## monoclinic Sc2Al3Ge2(100) surface (C2/m, No. 12), 14.4 Å film
LDA results
density of electronic states g(E) within roughly 0.2 eV on either side of the Fermi level: 0.435 states/eV per atom

## Ir4Co, (0001)-oriented film, about 11 Å thick ({111} on the underlying cubic axes), with Pt for the outermost Ir
LDA results
density of electronic states g(E) within roughly 0.2 eV on either side of the Fermi level: 1.142 states/eV per atom
spin polarisation of the electronic states near the Fermi level: -9.27 %
highest spin magnetic moment among all atomic sites: 1.155 μ_B

## VSe5 (Cmcm), sheet, 2 layers
HSE06+D3(BJ) results
remark: doubtful: the k-mesh, or the interpolation on it, may be too coarse
density of electronic states g(E) within roughly 0.2 eV on either side of the Fermi level: 0.048 states/eV per atom

## rhombohedral Ca4Ag2ZnGa(11-20) surface (R-3m, No. 166), 7.7 Å film
WC results
remark: doubtful
density of electronic states g(E) within roughly 0.2 eV on either side of the Fermi level: 0.813 states/eV per atom

## tetragonal Sr3Au2Sn(110) surface (P4/mmm, No. 123), 8.0 Å film
HSE06 results
remark: doubtful
density of electronic states g(E) within roughly 0.2 eV on either side of the Fermi level: 0.354 states/eV per atom

## monoclinic PtTe5(100) surface (P2/m, No. 10), 5.1 Å film
PBEsol results
density of electronic states g(E) within roughly 0.2 eV on either side of the Fermi level: 0.428 states/eV per atom

## Mg3Sc4Al (P4/mmm), (110) surface, 9.9 Å film
LDA results
density of electronic states g(E) within roughly 0.2 eV on either side of the Fermi level: 1.369 states/eV per atom

## monoclinic Cr3CoTe8 (C2/m, No. 12), 2D form, 2 layers
r²SCAN+rVV10 results
density of electronic states g(E) within roughly 0.2 eV on either side of the Fermi level: 0.463 states/eV per atom
spin polarisation of the electronic states near the Fermi level: 14.98 %
highest spin magnetic moment among all atomic sites: 3.041 μ_B